G0W0 from r2SCAN run on RbInBr4 (space group I41/a, no. 88) finished: theoretical direct–fundamental quasiparticle gap difference (G₀W₀, electron–hole interaction neglected) = 0.00 eV
HSE06 run on Ir3Se5I (space group Cm, no. 8) finished: theoretical smallest direct gap = 1.15 eV
r2SCAN run on VReSi2As2 (space group P21/m, no. 11), spin-paired calculation finished: ρ = 8.01 g/cc, cohesive energy = 4.86 eV per atom, DOS at the Fermi level = 0.10 per eV per atom
a fit to the RPA's screening (on r2SCAN's bands) run on Rb2NaLuBr6 (space group I4/m, no. 87) finished: inverse screening radius = 1.20 Å⁻¹
r2SCAN run on Cs2ZrBiAs (space group C2/m) finished: net magnetic moment μ = 0.00 μB per atom
HSE06 run on NaGdSiS4 (space group P21) finished: net magnetic moment μ = 0.00 μB per atom
G0W0 from r2SCAN, before the exciton run on anti-K2NiF4-type Sr4P2O finished: theoretical G₀W₀ quasiparticle gap (excitonic effects neglected) = 2.42 eV
r2SCAN run on CsBaGa2Sn2 (space group P63/mmc) finished: ΔHf = -0.48 eV per atom
r2SCAN+U run on AgFePdF6 (space group R3, no. 146) finished: average volume per atom = 14.2 Å³ per atom
r2SCAN+rVV10 run on ordered Rb0.2K0.8I0.8Br0.2 (space group I4/m, no. 87) finished: average volume per atom = 42.5 Å³ per atom
r2SCAN run on La3NiSi3 (space group Imm2) finished: ΔHf = -0.77 eV per atom
r2SCAN+U run on TiOF2 (space group P3121, no. 152) finished: average volume per atom = 13.9 Å³ per atom
r2SCAN+U run on MnTeO3 (space group Pnma, no. 62) finished: net magnetic moment μ = 0.00 μB per atom
r2SCAN run on PbBi2S4 (space group R-3m, no. 166) finished: net magnetic moment μ = 0.00 μB per atom
PBE run on L21 Fe2VSi finished: ρ = 7.08 g/cc, energy above the convex hull of competing phases = -93 meV per atom, cohesive energy = 5.43 eV per atom, DOS at the Fermi level = 0.61 per eV per atom
optB86b-vdW run on H5O2I (space group C2/m, no. 12) finished: ΔHf = -0.80 eV per atom
DD-r2SCANH run on Na4(CO3)F2 (space group C2, no. 5) finished: difference between the lowest direct and fundamental band gaps (E_dir − Eg) in DD-r2SCANH = 0.09 eV
r2SCAN run on scotlandite (PbSO3) finished: ΔHf = -1.40 eV per atom [observed: PbSO3 (phase not stated): formation enthalpy = -669.9 kJ/mol, or -1.389 eV/atom (298 K)]
PBE run on Cs2CeCl6 (space group Fm-3m, no. 225) finished: net magnetic moment μ = 0.00 μB per atom
r2SCAN run on Mg2Co5NiC2 (space group P4/mmm, no. 123) finished: ρ = 6.62 g/cc, energy above the convex hull of competing phases = 53 meV per atom, cohesive energy = 4.68 eV per atom, DOS at the Fermi level = 0.25 per eV per atom
r2SCAN run on Gd2PdN2 (space group I4/mmm, no. 139) finished: net magnetic moment μ = 2.80 μB per atom
r2SCAN+U+rVV10 run on Rb4Mn3Br12 (space group R-3m, no. 166) finished: ρ = 4.19 g/cc, energy above the convex hull of competing phases = 24 meV per atom, DOS at the Fermi level = 0.25 per eV per atom
PBE run on GdPdTe (space group F-43m, no. 216) finished: average volume per atom = 25.4 Å³ per atom
HSE06 run on Li3OF (space group R3c, no. 161) finished: theoretical smallest direct gap = 6.70 eV